DFT results

Within Boltzmann equation in r2SCAN, ordered K0.75Na0.25Ge in Cmcm, #63 (temperature: 300) is found to have a κl,avg (300 K, phonon BTE, r2SCAN) of 0.36 W/m-K. Within Boltzmann equation in r2SCAN+rVV10, LaSe2 in P2_1/c, #14 is found to have a κl,avg (300 K, phonon BTE, r2SCAN) of 2.52 W/m-K. Within Boltzmann equation in r2SCAN, Na2Pt(BO3)2 in R-3, #148 is found to have a κl,avg (300 K, phonon BTE, r2SCAN) of 7.99 W/m-K and a lattice contribution to the thermal conductivity κ_lat (300 K, 20 nm grains, r2SCAN) of 3.5 W/m-K. Within Boltzmann equation in r2SCAN, RaGa2S4 in Cccm, #66 (temperature: 300) is found to have a κl,avg (300 K, phonon BTE, r2SCAN) of 4.13 W/m-K. Within Boltzmann equation in r2SCAN+rVV10, PdSeS in Pca2_1, #29 is found to have a κl,avg (300 K, phonon BTE, r2SCAN) of 12.28 W/m-K, a r2SCAN BTE phonon thermal conductivity κph in the direction of poorest heat conduction at room temperature of 1.87 W/m-K and a coherence fraction κC/(κP + κC) at room temperature from r2SCAN BTE calculations of 0.0 %. Ba2CaLaSb3 in Cc was studied in Boltzmann equation in r2SCAN+rVV10, where its κl,avg (300 K, phonon BTE, r2SCAN) equals 1.13 W/m-K, its r2SCAN BTE phonon thermal conductivity κph in the direction of poorest heat conduction at room temperature equals 1.06 W/m-K, its relative coherence contribution to the lattice thermal conductivity at room temperature (dispersion-corrected r2SCAN) equals 12 %, its average frequency-normalised phonon broadening at room temperature from r2SCAN including dispersion interactions equals 1.8 % and its κL,max/κL,min at room temperature (r2SCAN, BTE) equals 1.15. Within Boltzmann equation in r2SCAN, RbBeB3N4 in Pmm2, #25 (temperature: 300) is found to have a κl,avg (300 K, phonon BTE, r2SCAN) of 20.11 W/m-K, a r2SCAN phonon thermal conductivity κph in the direction of poorest heat conduction at room temperature of 2.71 W/m-K, a r2SCAN anisotropy ratio (max/min) of the lattice thermal conductivity κL at room temperature of 10.8, an average frequency-normalised phonon broadening at room temperature at the r2SCAN level of 5.0 % and a coherence fraction κC/(κP + κC) at room temperature from r2SCAN BTE calculations of 1 %. Within Boltzmann equation in r2SCAN, BaZnAsF in P4/nmm, #129 is found to have a κl,avg (300 K, phonon BTE, r2SCAN) of 4.12 W/m-K. LiBaYO3 in Cmcm, #63 (temperature: 300) was studied in Boltzmann equation in r2SCAN+rVV10, where its κl,avg (300 K, phonon BTE, r2SCAN) equals 4.54 W/m-K and its coherence fraction κC/(κP + κC) at room temperature from r2SCAN BTE calculations equals 7 %. Mg2PtO4 in Imma (temperature: 300, grain: 20) was studied in Boltzmann equation in r2SCAN, where its κl,avg (300 K, phonon BTE, r2SCAN) equals 43.73 W/m-K, its r2SCAN BTE phonon thermal conductivity κph in the direction of poorest heat conduction at room temperature equals 30.67 W/m-K, its κL,max/κL,min at room temperature (r2SCAN, BTE) equals 2.23, its average relative linewidth ⟨Γ/ω⟩ at room temperature from the r2SCAN phonon Boltzmann equation equals 0.6 %, its coherence fraction κC/(κP + κC) at room temperature from r2SCAN BTE calculations equals 1 % and its lattice contribution to the thermal conductivity κ_lat (300 K, 20 nm grains, r2SCAN) equals 8.4 W/m-K. KBeSb in P-6m2 (temperature: 300, grain: 50) was studied in Boltzmann equation in r2SCAN, where its κl,avg (300 K, phonon BTE, r2SCAN) equals 8.42 W/m-K, its r2SCAN BTE phonon thermal conductivity κph in the direction of poorest heat conduction at room temperature equals 2.09 W/m-K, its κL,max/κL,min at room temperature (r2SCAN, BTE) equals 5.55, its average relative linewidth ⟨Γ/ω⟩ at room temperature from the r2SCAN phonon Boltzmann equation equals 1.0 %, its coherence fraction κC/(κP + κC) at room temperature from r2SCAN BTE calculations equals 0.0 % and its lattice contribution to the thermal conductivity κ_lat (300 K, 50 nm grains, r2SCAN) equals 4.2 W/m-K. Ba3YbB8S16 in P422 (temperature: 300) was studied in Boltzmann equation in r2SCAN, where its κl,avg (300 K, phonon BTE, r2SCAN) equals 6.19 W/m-K, its r2SCAN phonon thermal conductivity κph in the direction of poorest heat conduction at room temperature equals 1.77 W/m-K, its r2SCAN anisotropy ratio (max/min) of the lattice thermal conductivity κL at room temperature equals 8.5, its average frequency-normalised phonon broadening at room temperature at the r2SCAN level equals 1.6 % and its coherence fraction κC/(κP + κC) at room temperature from r2SCAN BTE calculations equals 5 %.